Computed values

We ran MACE-MPA-0 (machine-learned potential) on Ni2HfSi (Pmma) (remark: without LO-TO splitting) and found that its highest zone-center phonon is 560 cm⁻¹.
When Ca2ScPd4Ge3 (P-4m2) is calculated with DFT-LDA, the density of states within about 0.2 eV of the Fermi level is 0.523 states/eV per atom.
When triclinic BiSb3P4O4 (#1) is calculated with B3PW91, the calculated smallest direct gap is 1.477 eV.
When hexagonal TaKSe2 (#194) is calculated with r²SCAN, the electron effective mass is 0.70 electron masses.